First-principles data

[ωB97M-V/SMD//B3LYP-D4 with no outer waters] [Au(OH)2(H2O)2]+ in aqueous media, square-planar coordination, spin singlet: Au–OH Wiberg bond index (min) = 0.59, max. WBI(Au–OH) = 0.60, WBI for the Au–O_water bond = 0.27